Calculated properties

With r2SCAN, we obtain for tetragonal ordered VFeCoGa0.5Al0.5 in P-4m2 an electrons per atom (filled shells, Ga 4s) of 1.2, a band centre from the Fermi level (filled shells, Ga 4s) of -8.04 eV, an electrons per atom (filled shells, Ga 4p) of 2.8, a band centre from the Fermi level (filled shells, Ga 4p) of -3.93 eV, an electrons per atom (filled shells, Al 3p) of 2.7 and a band centre from the Fermi level (filled shells, Al 3p) of -3.76 eV.
With r2SCAN+rVV10, we obtain for orthorhombic BaLaAuSe3 in Cmcm an electrons per atom (filled shells, Ba 5p) of 6.0, a band centre from the valence band top (filled shells, Ba 5p) of -12.88 eV, an electrons per atom (filled shells, La 5d) of 1.9, an electrons per atom (filled shells, La 4f) of 0.2, a band centre from the valence band top (filled shells, La 4f) of -1.26 eV and an electrons per atom (filled shells, Au 5d) of 9.7.